Formula  Space group  Theory  Elastic constant C44 [GPa]  Poisson's ratio (Hill average)  Longitudinal speed of sound in a polycrystal [km/s]  Transverse speed of sound in a polycrystal [km/s]  Elastic Debye temperature [K]
ZnZrO₃  No. 161  rigid-ion Morse (force field)  111.5  0.268  7.280  4.097  600.6